Simulation summary

Formula & Symmetry & System & Method & Remark & Result \\
\hline
aminated monoclinic-phase HfO2(001) surface with 3.8 nm⁻² bridging NH2 plus 3.8 nm⁻² bridging OH & - & band of the Hf-N stretch of NH bonded to two Hf and Mo (mixed with the antisymmetric Hf-O stretch of OH bonded to two Hf; bend of OH bonded to two Hf and Mo; one mode per cell) at the reacting site after the step N-H* + MoO2Cl2 → N-MoO2Cl* + HCl, 1.1 nm² cell & DFT (PBEsol) & the product may have lower forms & average bond length for the stretching mode 2.157 angstrom \\
rutile SnO2 & #136 & complex of a Ta-on-Sn substitution and a Sn-site vacancy, charge -2, spin 1/2, about C1 symmetry, nucleus: Sn with 6 O at 2.06 to 2.08 Å, 3.57 Å from the atom with the most spin & HSE06 hybrid DFT & the isotropic part lacks core polarization & principal ¹¹⁹Sn hyperfine coupling constant of smallest magnitude 21.0 MHz; A(¹¹⁹Sn) principal value (middle in magnitude) 22.9 MHz; largest-magnitude principal value of the ¹¹⁹Sn hyperfine tensor 24.1 MHz \\